Computed values

Compound, Symmetry, Case, Theory, Result
tetragonal V₈N, "P4₂/mnm, no. 136", 600 K, r²SCAN, median speed (heat carriers along the worst direction) 2.2 km/s; median lifetime (heat carriers along the worst direction) 9.8 ps
monoclinic Na₃Y₂ScSe₆, "C2/m, no. 12", 600 K, r2SCAN+rVV10, median speed (heat carriers along the best direction) 1.7 km/s; median lifetime (heat carriers along the best direction) 4.2 ps
tetragonal KNiPS₄, "P4₂/mnm, no. 136", 300 K, r2SCAN+rVV10, median speed (heat carriers along the best direction) 2.2 km/s; median lifetime (heat carriers along the best direction) 1.6 ps
manganite (MnO(OH)), -, 300 K, r2SCAN+U, median speed (heat carriers along the best direction) 3.9 km/s; median lifetime (heat carriers along the best direction) 8.2 ps